DFT results

1. RbSiF5 (I4/mmm): r2SCAN+rVV10 density 3.41 g/cm³, energy above competing phases 53 meV/atom, cohesive energy 4.83 eV/atom
2. NaGd2F7 (P-1): PBE net moment 1.4 μB/atom